Simulation summary

At the r2SCAN+rVV10 level, triclinic O13Te5Tm2 (space group P-1) shows a m*e (∥ layers) of 1.5 mₑ, a DOS effective mass md* of the conduction band of 1.3 mₑ, an effective density of states at the conduction band edge at 300 K of 3.6e+19 cm^-3, an energy of the next conduction band above the lowest one of 0.19 eV, an effective mass of holes of 2.3 mₑ and an effective mass of holes within the layers of 2.9 mₑ.